Compound & Symmetry & Functional & Result \\
\hline
AlW3N5 & Pmn21 & DFT (r2SCAN) & incompressibility 280 GPa \\
BaSnS$_3$ & Pnma, No. 62 & r2SCAN+rVV10 & shear elastic modulus 30 GPa; Young's modulus (Y) 76 GPa \\